{"compound": "rhombohedral ordered Sn0.2Si0.8", "space_group": "R3m", "system": "-2.4% equibiaxial strain in (0001)", "method": "PBEsol", "cell volume per atom [Å³/atom]": 22}
{"compound": "Mn2AsCl", "space_group": "P-6m2", "method": "PBE", "cell volume per atom [Å³/atom]": 19}
{"compound": "hexagonal Ta3SnSe6", "space_group": "P63/mcm", "method": "MACE-MPA-0 (machine-learned potential)", "cell volume per atom [Å³/atom]": 24}
{"compound": "MgScS2I", "space_group": "I-4m2", "system": "-1.5% biaxial strain in the (001) plane", "method": "r²SCAN", "cell volume per atom [Å³/atom]": 26}
{"compound": "MoAg", "space_group": "Cmmm", "system": "-1.6% biaxial strain in the (001) plane", "method": "PBEsol", "cell volume per atom [Å³/atom]": 15}
{"compound": "monoclinic CuInBr4", "space_group": "C2/m", "system": "under an applied pressure of 0.5 GPa", "method": "SevenNet-l3i5+D3(BJ) (machine-learned potential)", "cell volume per atom [Å³/atom]": 26}
{"compound": "HfZr3WC5", "space_group": "R3m", "method": "PBEsol", "cell volume per atom [Å³/atom]": 12}
{"compound": "orthorhombic RuPdPtNi", "space_group": "Pmmm", "method": "SevenNet-0 (machine-learned potential)", "cell volume per atom [Å³/atom]": 14}